{"compound": "ordered Sc₀.₅Ga₀.₅N", "space_group": "R-3m", "system": "biaxial ε∥ = +1%, (10-10) plane", "method": "HSE03", "calculated E_gap [eV]": 2.4}